{"compound": "monoclinic Sr₂YBiO₂Te₃", "space_group": "Cm, No. 8", "method": "DFT-HSE06", "shortest distance from Y to its first shell of neighbours [Å]": 2.032, "longest distance from Y to its first shell of neighbours [Å]": 2.032}